First-principles data

Task: estimate the r²SCAN result for ordered Ba0.5Ca0.5MgAg2 in R-3m.
Answer: N(EF) 0.47 per eV per atom

Q: What does r²SCAN give for Sc2SiSe in Cmcm?
A: The partial DOS of Sc 3d states at EF per eV and Sc atom is 0.74, the partial DOS of Si 3p states at EF per eV and Si atom is 0.12 and the partial DOS of Se 4p states at EF per eV and Se atom is 0.053.